Computed values

freestanding (001)-oriented ZrO2 thin film 8 cation layers thick, cut from the ferroelectric orthorhombic Pca2_1 phase, c-axis polarization, per 27 Å² cell: 1 extra OH⁻ on the positive side, 1 extra H⁺ on the negative side by HSE06 on r2SCAN+rVV10 geometries (remark: not checked against measurements; sensitive to the arrangement of H) -> E_vac(P+ face) − E_vac(P− face) 0.23 eV
the gas-phase dissociative ionization e⁻ + MgCl(NH2) → Mg(NH2)⁺ + Cl + 2 e⁻ by PBE0-D3(BJ)//ωB97X-D3(BJ) (remark: not checked against measurements) -> thermochemical threshold at 0 K 11.92 eV
polar dissociation of an isolated SnHBr3 molecule to SnHBr2⁺ and Br⁻ by electron impact by CCSD(T)//ωB97X-D3(BJ) (remark: not checked against measurements) -> thermochemical threshold at 0 K 7.84 eV
interstitial hydrogen in amorphous InGaZnO4 quenched at 3 K/ps, -1 charge state, Ga–OH–In hydroxyl, d(Ga–O) = 2.00 Å, d(In–O) = 2.17 Å, d(H···O) = 1.77 Å to the next O by r2SCAN meta-GGA (remark: a learned potential made the glass; this method's wavenumbers just missed their lab check) -> harmonic ν(O-H) 3270 1/cm, d_O-H 0.987 angstrom, Bader charge of H 0.60 e
gaseous Ni(SiHCl2)Cp by r2SCAN-D4//ωB97X-D3(BJ) (remark: a ground state's spin is unsure) -> singlet–triplet splitting E(T) − E(S) 27.9 kJ/mol
single Ag atom on free-standing monolayer 1H-WS2 with one S of the top layer substituted by O, adsorption from the upper side, relaxed by r2SCAN+rVV10 -> Bader charge of Ag 0.26 e, Hirshfeld spin population of Ag, N↑ − N↓ 0.53 Bohr magnetons, M_tot 1 Bohr magnetons, nearest-neighbour Ag–O distance 2.52 angstrom, nearest-neighbour Ag–S distance 2.83 angstrom
isolated neutral Ag–Sn diatomic system, lowest electronic state obtained, classical binary collision, repulsive part of the potential only, energy in the centre-of-mass frame by scalar-relativistic r2SCAN (remark: not checked against measurements) -> σm at 100 eV 5.36 Å², σm at 300 eV 3.52 Å², σm at 1000 eV 1.96 Å², σm at 3000 eV 1.08 Å²
amorphous indium-zinc oxide (2:1 In:Zn), O atom (neighbours Zn at 1.92 Å (which has 4 O), Zn at 1.97 Å (4 O), Zn at 2.03 Å (4 O), In at 2.22 Å (6 O); 2.7 Å from the defect) at an O vacancy holding two H (charge 0; as two H on metals; the missing O was bonded to 2 In and 2 Zn; nearest metals In at 2.1 Å, Zn at 2.2 Å, Zn at 2.3 Å, In at 2.3 Å and Zn at 3.3 Å) by HSE06 ΔSCF on r2SCAN geometries (remark: not checked against measurements; a learned potential made the glass) -> O 1s core-level binding energy shift relative to the O average in the defect-free film -0.31 eV
gas-phase reaction Y(OtBu)3 → Y(OtBu)2 + OtBu by a collision-limit estimate on ωB97M-V//PBE0-D3(BJ) (remark: not checked against measurements) -> upper limit of log10 k∞ (k∞ in s⁻¹) at 200 °C -33.3, upper limit of log10 k∞ (k∞ in s⁻¹) at 300 °C -24.2, upper limit of log10 k∞ (k∞ in s⁻¹) at 400 °C -17.7
freestanding (111)-oriented Hf0.5Zr0.5O2 thin film 5 cation layers thick, cut from the ferroelectric orthorhombic Pca2_1 phase, c as the polar axis, Hf layers alternating with Zr layers, 45 Å² surface cell with 1 H⁺ bound to the negative side and 1 NH2⁻ to the positive side by r2SCAN+rVV10 (remark: the same calculation in HSE06 missed its lab check; sensitive to the arrangement of H; the k-mesh can miss a band edge) -> IP (bulk VBM, P⁺ surface) 6.63 eV, bulk-based ionization potential (IP) of the negative polar face 6.42 eV
wurtzite CoO(0001) with 5.7 bridging OH per nm² (a model of native cobalt oxide), reaction Ru(EtCp)2 → Ru(EtCp)* + EtCp* (Ru(EtCp)2 = bis(ethylcyclopentadienyl)ruthenium), cell footprint 1.40 nm², gas pressure set to 10 Pa by transition-state theory on r2SCAN+rVV10 (remark: this method missed its lab check on sticking probabilities; a lower path may exist; the saddle covers only part of the step; with estimated vibrations) -> log10 of the first-order pre-exponential factor for reaction of the adsorbed species in s⁻¹ at 250 °C 12.9, base-10 logarithm of the unimolecular rate constant from the adsorbed state in s⁻¹ at 250 °C -9.2
B + S dissociation channel of the isolated BS molecule by PBE0-D3(BJ)//ωB97X-D3(BJ) (remark: not checked against measurements) -> BDE(0 K) 5.91 eV
bare W(110), inhibitor layer of methoxytrimethylsilane (bound by SiMe3(OMe) → SiC4H11O* + ½ H2), 1.48 nm² cell by rev-vdW-DF2//r2SCAN+rVV10 (remark: r2SCAN+rVV10 missed its lab check on layers' densities and losses; a molecule has in effect broken) -> coverage at saturation, defined by site exhaustion or by further molecules gaining over 0.9 eV less than the first 2.7 molecules per nm²
gas-phase dissociative electron attachment e⁻ + GeH2(NMe2) → GeH(NMe2) + H⁻ by PBE0-D3(BJ)//ωB97X-D3(BJ) (remark: not checked against measurements) -> thermochemical threshold at 0 K 1.13 eV
gas-phase reaction Sc(OEt)3 + NH3 → Sc(NH2)(OEt)2 + EtOH by ωB97M(2)//PBE0-D3(BJ) (remark: not checked against measurements) -> ΔrH(298 K) 76.1 kJ/mol
2L H-MoTe2 (parallel, AbA BcB), bottom-up stacking notation, uppercase anions, clamped-ion calculation with symmetric dual-gate doping and 300 K carriers, vacuum potentials extrapolated to the plane halfway between the outermost atoms and taken as top minus bottom by rev-vdW-DF2 with spin-orbit coupling (remark: the same calculation in r2SCAN+rVV10 missed its lab check) -> potential step at an n-type carrier density of 3×10¹³ cm⁻² -28.9 mV
H-covered Si(001)-2×1 with unrebonded SB steps, reaction Ge2H6(g) + H* → GeH3* + GeH4(g) (exchange with a surface group; the molecule's Ge atom gives one of its own H atoms to the leaving group, and takes the surface's) at a surface Si atom at a step's edge, 4.73 nm² cell by HSE06-D3(BJ)//r2SCAN+rVV10 (remark: not checked against measurements) -> transition-state energy relative to the adsorbed state 1.58 eV, transition state energy with respect to the isolated reactants 1.11 eV, energy barrier of the reverse surface reaction, from adsorbed products 1.54 eV, effective energy barrier including the desorption step (largest climb from any state to any later state) 1.58 eV
gaseous GaOI, name: iodooxogallium by binary-encounter-Bethe (BEB) theory on Hartree-Fock orbitals with an ωB97M-V threshold (remark: not checked against measurements) -> total ionization cross section at an incident electron energy of 10 eV 0.0520 Å², total ionization cross section at an incident electron energy of 12 eV 0.511 Å², total ionization cross section at an incident electron energy of 15 eV 1.93 Å², total ionization cross section at an incident electron energy of 20 eV 4.13 Å², total ionization cross section at an incident electron energy of 30 eV 6.73 Å², total ionization cross section at an incident electron energy of 50 eV 8.76 Å²
gas-phase dissociation InH2(NiPr2)⁺ → InH2 + NiPr2⁺ (rearranged) by ωB97M-V//ωB97X-D3(BJ) (remark: not checked against measurements) -> D(0 K) 0.79 eV
gas-phase reaction BH2N(C(CH3)(NCH3))(CH3) → CH3NC(CH3)NCH2 + BH3 by optB88-vdW//PBE0-D3(BJ) (remark: not checked against measurements) -> heat of reaction, ΔH, at 298 K 262.4 kJ/mol
C_Rh in Rh(100) (site depth 1.8 Å), C does not stay on-site when relaxed by rev-vdW-DF2 -> C height above the topmost atoms of the clean surface 0.20 angstrom, Δr(C) relative to the lattice site 2.03 angstrom, d_min(C–Rh) 1.96 angstrom, Bader charge on C -0.45 e, maximal displacement magnitude among host atoms 0.05 angstrom
Ge-H scission by HF2⁻ (aq., GeH2(SiH3)-H cluster for SiGe), microsolvated by 3 additional H2O, c(etchant) = 1 mol/L, direct path without an adduct by DLPNO-CCSD(T)/CBS//B3LYP-D4 plus ωB97M-V/SMD solvation (remark: this method missed its lab check; the change with temperature is unreliable; ωB97M-V's barriers for Ge and SiGe are far above those from measured etch rates) -> log10(k_Eyring/s⁻¹) per bond at 80 °C with 1 mol/L etchant -10.2
clean Ge-terminated Si(001)-(2×1), neutral In atom on Si's site, 2.36 nm² surface cell by r2SCAN+rVV10 (remark: this method missed its lab check; includes a rearrangement of the surface; may include the trapping of the dopant's carrier) -> E_seg(9→4), site below a dimer row, negative = favourable -0.45 eV
h-boron nitride in P6_3/mmc, nitrogen on the boron site, at the measured lattice, charge 0, atom: N with 3 N at 1.48 Å, part of the defect by r2SCAN ΔSCF (remark: such values missed their lab check) -> EB(N 1s) − EB(N 1s, perfect crystal) 3.60 eV, initial-state component of the nitrogen 1s XPS chemical shift, referenced to the defect-free host 3.87 eV, screening contribution to the N 1s binding-energy shift with respect to the pristine crystal -0.27 eV